Simulation summary

- rhombohedral Ga2In5PSb6 [#160], +1% biaxial strain in the (0001) plane: r²SCAN total energy per atom referenced to zero strain 1.946 meV per atom, mean in-plane stress σ_∥ (positive = tensile) 0.989 GPa